Task: estimate the r²SCAN with HSE06 band edges result for Sr$_\text{Ag}$ in tetragonal SrAgSF [P4/nmm] (in the growth that favours it most) (remark: further charges may be stable; The perfect crystal gains by a distortion that a defect or a carrier set off in another calculation, so it is probably unstable at 0 K, and these numbers are for the undistorted form).
Answer: E$_f$(q = +1, E$_F$ = E$_{VBM}$) 1.16 eV

Task: estimate the r2SCAN meta-GGA result for the (111) face of full-Heusler Ru$_2$CrGe (terminated by half a layer of Ge, with Ru beneath, from the bulk band edges).
Answer: valence band maximum below the vacuum level 4.15 eV